DFT results

With HSE06, we obtain for monoclinic Ca₃Pt₄Ga₂(110) surface (C2/m, monoclinic) (7.8 Å thick layer) (remark: doubtful) a mean density of states in a window of roughly ±0.2 eV centred on EF of 0.352 states/eV per atom.
Calculations on orthorhombic CoPt₃Ni₂(010) surface (Cmmm, orthorhombic) (5.7 Å thick layer) with GAM yield a mean density of states in a window of roughly ±0.2 eV centred on EF of 1.391 states/eV per atom, a spin polarization near the Fermi level of -78.39 % and a maximum spin magnetic moment on a single atom of 2.196 μB.
Calculations on hexagonal Ca₃Mg₄(0001) surface (P6₃/m, hexagonal) (8.2 Å thick layer) with PBEsol yield a mean density of states in a window of roughly ±0.2 eV centred on EF of 0.947 states/eV per atom.
With v2-sregTM, we obtain for hexagonal La₆In₂Sb(10-10) surface (P-62m, hexagonal) (7.5 Å thick layer) a mean density of states in a window of roughly ±0.2 eV centred on EF of 1.690 states/eV per atom.